Computed values

When Er₂Rh₃Si (erbium rhodium silicide) in R3̄m, rhombohedral (no spin) is calculated with PBE, the bulk modulus B is 148 GPa.

When Fe2O3 in Pmn21 is calculated with r2SCAN+U, the enthalpy of formation is -1.59 eV atom⁻¹. Experiment gives Fe2O3 (R-3c) a formation enthalpy of -824.2 kJ/mol.

When InPaO4 in C2/c is calculated with r2SCAN+rVV10, the volume is 12.8 A^3/atom.

We ran r2SCAN on Cs₂KMnO₄ (cesium potassium manganese oxide) in P2₁/m, monoclinic (species: O2, start: crystal) and found that its decomposition energy per O₂ released is 7.05 eV per molecule and its mass of O₂ liberated in step 1 per unit mass of starting material is 3.5 %.

When cubic germanium monoselenide is calculated with r2SCAN, the net magnetic moment μ is 0.00 Bohr magnetons per atom.

We ran PBE on RuPt₃ intermetallic in Pm3̄m, cubic and found that its enthalpy of formation is 0.06 eV atom⁻¹.

We ran HSEsol on Zn3Al2Te6 in P31m and found that its calculated smallest valence-to-conduction band separation at the same k-point is 2.55 eV, its D_calc is 5.18 g/cm3 and its energy relative to the most stable decomposition products is 26 meV/atom.

We ran r2SCAN on LiBeP in F-43m and found that its net magnetic moment μ is 0.00 Bohr magnetons per atom.

When Cs₂MnVF₆ (cesium manganese vanadium fluoride) in Fm3̄m, cubic is calculated with r2SCAN+U (remark: the magnetic order is undecided), the net magnetic moment μ is 0.20 Bohr magnetons per atom.

We ran r2SCAN on Cs₃AuSn₄ intermetallic in Imm2, orthorhombic and found that its enthalpy of formation is -0.40 eV atom⁻¹.

When ferrosoferric oxide (Fe₃O₄) in Imma, orthorhombic (transition: Curie) is calculated with r2SCAN+U fit to orders, Monte Carlo, the Curie temperature from energy mapping is 683 K. In the lab, Fe3O4 (magnetite, Fd-3m) shows a Curie temperature of 585 °C.

When Cs₂LiAuCl₆ (cesium lithium gold chloride) in C2/m, monoclinic is calculated with r2SCAN+rVV10, the net magnetic moment μ is 0.00 Bohr magnetons per atom.

When Cs₅Au₃O₂ (cesium gold oxide) in Pbam, orthorhombic is calculated with r2SCAN+rVV10, the D_calc is 6.48 g/cm3, the energy relative to the most stable decomposition products is 15 meV/atom and the cohesive energy is 2.93 eV atom⁻¹.

When zinc hexafluorogermanate (ZnGeF₆) in P4₂nm, tetragonal is calculated with HSE06, the volume is 12.4 A^3/atom.

We ran r2SCAN on Ba2Cd3Bi4 in Cmce and found that its net magnetic moment μ is 0.00 Bohr magnetons per atom.

When CaMg₂Sb₂ (calcium magnesium antimonide) in P3̄m1, trigonal is calculated with HSE06, the calculated band gap is 1.35 eV.

When Ba₃NiO₅ (barium nickel oxide) in I4/mcm, tetragonal is calculated with r2SCAN+rVV10, the enthalpy of formation is -2.31 eV atom⁻¹.

When Co₄NiRu intermetallic in P6̄, hexagonal is calculated with r2SCAN, the enthalpy of formation is 0.09 eV atom⁻¹.

We ran r2SCAN+rVV10 on potassium cuprate(III) (KCuO₂) in Cmcm, orthorhombic and found that its enthalpy of formation is -1.18 eV atom⁻¹.

When Na4SrSI4 in Pmmn (ion: Na, by: vacancy, directions: 1) is calculated with a learned potential (on structures that it relaxed and DFT didn't), the diffusion barrier of sodium vacancies along the easiest route, computed with a machine-learning force field (MLFF) is 0.49 eV.

We ran r2SCAN on SrLa2Ru in Pnma and found that its enthalpy of formation is -0.17 eV atom⁻¹.

When bismuth trichloride (BiCl₃) in Cmc2₁, orthorhombic is calculated with r2SCAN+D4, the enthalpy of formation is -1.21 eV atom⁻¹. Experimentally, BiCl3 (phase not stated) has a formation enthalpy of -379 kJ/mol (298 K).

When BaY₂ThO₆ (barium yttrium thorium oxide) in P3̄m1, trigonal is calculated with r2SCAN, the volume is 15.4 A^3/atom.

When EuTaN₂ (europium tantalum nitride) in Fd3̄m, cubic is calculated with r2SCAN, the maximum local magnetic moment is 6.45 μB, the saturation magnetic polarisation Js is 1.53 T, the magnitude of the spin polarisation P at the Fermi energy is 34 % and the FM stabilisation energy against the most favourable competing order is 0.0 meV per magnetic atom.